Sr₃Ga₂O₆ [I4/mmm, No. 139]
functional: r2SCAN
mean electron effective mass: 0.38 m_e

Ru₂CuPtO₈ [Immm, No. 71]
functional: PET-OMat-S (machine-learned potential)
volume: 10.7 Å³/atom

HfTaW2Si2 [Fmm2]
functional: WC
remark: doubtful: it includes the strain energy of another functional's geometry
formation energy: -0.39 eV/atom

ordered In₀.₅Al₀.₅Sb₀.₂₅As₀.₇₅ [P4̄m2, No. 115], -1.5% uniaxial strain parallel to [001]
functional: PBEsol+D3+SOC
remark: doubtful: the gap is so narrow that the bands may be crossed or inverted
calculated band gap: 0.13 eV

MgTlAs [P4/nmm, No. 129]
functional: PET-OMAD-S (machine-learned potential)
elastic constant C11: 63.27 GPa
elastic constant C12: 25.50 GPa
elastic constant C13: 30.84 GPa
elastic constant C33: 44.45 GPa
elastic constant C44: -4.11 GPa

ordered Hf₀.₅Zr₀.₅RhP [R3m, No. 160]
functional: PBEsol
elastic constant C13: 126.7 GPa
elastic constant C33: 278.8 GPa
elastic constant C44: 54.91 GPa
Poisson's ratio (Hill average): 0.345
longitudinal speed of sound in a polycrystal: 5.477 km/s
transverse speed of sound in a polycrystal: 2.664 km/s

ScHfMo₄ [F4̄3m, No. 216], under an applied pressure of 5 GPa
functional: HSE06
remark: without LO-TO splitting
highest zone-center phonon frequency: 336 cm-1

AlNbO₄ [F4̄3m, No. 216]
functional: SevenNet-0+D3(BJ) (machine-learned potential)
longitudinal speed of sound in a polycrystal: 7.309 km/s
transverse speed of sound in a polycrystal: 2.851 km/s
elastic Debye temperature: 332.3 K

ordered MgNbI₀.₅Br₃.₅ [Cm, No. 8]
functional: rVV10
volume: 27.3 Å³/atom

LiSc2NbO6 [R3]
functional: PBEsol
bulk modulus: 111 GPa

TaPtIn [F-43m]
functional: r2SCAN
mean electron effective mass: 0.23 m_e

ordered Hg₀.₂₅Zn₀.₇₅S [Cm, No. 8], under an applied pressure of 1 GPa
functional: PBEsol
lowest optical phonon at the zone centre (negative if imaginary): 30.67 cm⁻¹

MgSc3Pt2 [P4/mmm]
functional: HSE06
volume: 19.3 Å³/atom

Ba2GaO3Br [P4/nmm]
functional: r²SCAN+D3(BJ)
hole mass (harmonic mean over directions): 1.771 m_e

NaCu₂PSe₄ [I4̄2m, No. 121]
functional: HSE06
volume: 22.7 Å³/atom

NbTe [P6̄m2, No. 187]
functional: r2SCAN
remark: without LO-TO splitting
highest zone-center phonon frequency: 230 cm-1

Ba2AuN [R-3m]
functional: PBEsol
remark: without LO-TO splitting
highest zone-center phonon frequency: 336 cm-1

ordered BeMg₀.₅Hg₀.₅Se₂ [I4̄, No. 82]
functional: r2SCAN
mean electron effective mass: 0.21 m_e

KRhTe₂ [R3̄m, No. 166]
functional: HSE06
remark: without LO-TO splitting
highest zone-center phonon frequency: 209 cm-1

Y₆C₂NO₃ [C2/m, No. 12], under an applied pressure of 2 GPa
functional: HSE06
calculated band gap: 0.00 eV

ZnAl₂SnN₄ [I4̄2m, No. 121]
functional: HSE06
remark: without LO-TO splitting
highest zone-center phonon frequency: 705 cm-1

MgSiS₃ [R3̄, No. 148]
functional: PET-OMat-S+D3(BJ) (machine-learned potential)
volume: 17.4 Å³/atom

TiNbMoZn [P4mm], -2% uniaxial strain along [001]
functional: r2SCAN
lowest optical phonon at the zone centre (negative if imaginary): 144.3 cm⁻¹

TaNiSi [F4̄3m, No. 216], (001) plane strained biaxially by +1%
functional: MACE-MPA-0 (machine-learned potential)
volume: 15.1 Å³/atom